Simulation summary

* Zn/La co-doped BaZrO3 perovskite (1 Zn replacing Zr and 2 La replacing Ba per 8 f.u.), relaxed to zero stress, lowest-energy configuration sampled, SG P1: r2SCAN+rVV10 (remark: not checked against measurements) VBM O fraction 0.75, VBM Zn fraction 0.21, Zr contribution to the conduction band minimum 0.84, La contribution to the conduction band minimum 0.06, O contribution to the conduction band minimum 0.06
* layered perovskite Sr5Ti4O13 (Ruddlesden-Popper type) with Sn occupying 1 of the Ti sites in every 2 formula units, fully relaxed, space group C2: r2SCAN+rVV10 (remark: not checked against measurements) VBM O fraction 0.98, Ti contribution to the conduction band minimum 0.95
* layered perovskite Sr4Ti3O10 (Ruddlesden-Popper type) with Ba occupying 4 of the Sr sites in every 2 formula units, minimum-energy configuration among those tried, full stress relaxation, space group 42 (Fmm2): r2SCAN+rVV10 (remark: not checked against measurements) VBM O fraction 0.99, Ti contribution to the conduction band minimum 0.94
* (La, Na) co-doped CaTiO3 perovskite (1 La and 1 Na on Ca sites per 8 f.u.), configuration: lowest-energy found, stress: none, space group: Pm: r2SCAN+rVV10 (remark: not checked against measurements) VBM O fraction 0.95, Ti contribution to the conduction band minimum 0.93, O contribution to the conduction band minimum 0.05
* Nd/Al co-doped BaTiO3 perovskite (1 Nd replacing Ba and 1 Al replacing Ti per 8 f.u.), one SQS supercell relaxed to zero stress, R3m symmetry: r2SCAN+rVV10 (remark: not checked against measurements; 4f levels left out) VBM O fraction 0.99, Ti contribution to the conduction band minimum 0.90, O contribution to the conduction band minimum 0.08
* Sr4Ti3O10 in the Ruddlesden-Popper structure with lanthanum on strontium sites and scandium on titanium sites (2 La and 2 Sc in 2 formula units), relaxed to zero stress, lowest-energy configuration sampled, SG P1: r2SCAN+rVV10 (remark: not checked against measurements; the Ruddlesden-Popper cell can't hold tilts that may lower it) VBM O fraction 0.96, Ti contribution to the conduction band minimum 0.94
* Ruddlesden-Popper Sr4Ti3O10 with 2 K for Sr and 2 Ta for Ti in 2 formula units, lowest arrangement found, stress-free, space group C2: r2SCAN+rVV10 (remark: not checked against measurements; the Ruddlesden-Popper cell can't hold tilts that may lower it) VBM O fraction 0.98, Ti contribution to the conduction band minimum 0.94
* rutile TiO2 with 1 In for Ti and 1 interstitial H in 16 formula units, lowest arrangement found, stress-free, space group P1: r2SCAN+rVV10 (remark: not checked against measurements; the rutile cell can't hold a distortion that may lower it) VBM O fraction 0.98, Ti contribution to the conduction band minimum 0.95, O contribution to the conduction band minimum 0.05
* Ca/Zr co-doped BaTiO3 perovskite (4 Ca replacing Ba and 4 Zr replacing Ti per 8 f.u.), P1, one SQS, σij = 0: r2SCAN+rVV10 (remark: not checked against measurements) VBM O fraction 0.97, Ti contribution to the conduction band minimum 0.82, Zr contribution to the conduction band minimum 0.09, O contribution to the conduction band minimum 0.07
* (Al, Ta) co-doped BaZrO3 perovskite (1 Al and 1 Ta on Zr sites per 8 f.u.), lowest arrangement found, stress-free, space group Pm-3m: r2SCAN+rVV10 (remark: not checked against measurements) VBM O fraction 0.98, Zr contribution to the conduction band minimum 0.56, Ta contribution to the conduction band minimum 0.35, O contribution to the conduction band minimum 0.05
* rutile TiO2 with 2 Sc for Ti and 1 W for Ti in 16 formula units, lowest arrangement found, stress-free, space group Cm: r2SCAN+rVV10 (remark: not checked against measurements; the rutile cell can't hold a distortion that may lower it) VBM O fraction 0.97, Ti contribution to the conduction band minimum 0.70, W contribution to the conduction band minimum 0.17, O contribution to the conduction band minimum 0.10
* Ca5Hf4O13 in the Ruddlesden-Popper structure, stress-free, space group Cmc21: r2SCAN+rVV10 (remark: not checked against measurements) VBM O fraction 0.93, Hf contribution to the conduction band minimum 0.80, Ca contribution to the conduction band minimum 0.13, O contribution to the conduction band minimum 0.07